Calculated properties

## gas-phase formation of VO(OOH)Cl2 and HCl from VOCl3 and H2O2 by protonolysis
CCSD(T)//ωB97X-D3(BJ) results
remark: the same calculation in ωB97M-V missed its lab check on transition metals' reaction enthalpies
ΔH of reaction at 298 K: -10.3 kJ mol⁻¹

## SnH3Cl + SiH4 → SnH4 + SiH3Cl (gas-phase ligand exchange)
r²SCAN-D4//ωB97X-D3(BJ) results
remark: not checked against measurements
ΔH of reaction at 298 K: -2.4 kJ mol⁻¹

## SnCl2 + SiF4 → SnClF + SiClF3 (gas-phase ligand exchange)
r²SCAN-D4//ωB97X-D3(BJ) results
remark: not checked against measurements
ΔH of reaction at 298 K: 74.9 kJ mol⁻¹

## gas-phase protolysis Rh(EtCp)(cod) + HI → Rh(cod)I + EtCpH, EtCpH: 1-ethylcyclopentadiene, cod: 1,5-cyclooctadiene
PBE0-D3(BJ)//ωB97X-D3(BJ) results
remark: the same calculation in ωB97M-V missed its lab check on transition metals' reaction enthalpies
ΔH of reaction at 298 K: 48.6 kJ mol⁻¹